With rev-vdW-DF2, we obtain for an ordered monolayer of the carboxylic acid C5H10O2 (R-COOH → RCOO* + ½ H2, R = butyl) on bare Al(111) substrate (remark: not checked against measurements; a thicker slab binds a little more weakly; a small difference, which magnifies errors) an energy change per molecule added on taking the packing density from 3.63 to 4.15 per nm² (negative if energy is released) of -1.7 eV and an energy change per molecule added on taking the packing density from 4.15 to 4.84 per nm² (negative if energy is released) of -2.0 eV.

With BEEF-vdW on rev-vdW-DF2 geometries, we obtain for an ordered monolayer of the carboxylic acid C7H6O2 (R-COOH → RCOO* + ½ H2, R = phenyl) on bare W(110) substrate (remark: not checked against measurements; a small difference, which magnifies errors; at one density or more, a carboxylate has bent over, and binds through its carbon too; at one density or more, a ring has leant over, and binds through its carbons) an energy change per molecule added on taking the packing density from 3.54 to 4.04 per nm² (negative if energy is released) of -0.9 eV and an energy change per molecule added on taking the packing density from 4.04 to 4.72 per nm² (negative if energy is released) of -4.0 eV.